First-principles data

Zr6CuTe2 (P-62m); DFT-r2SCAN; calculated band gap 0.00 eV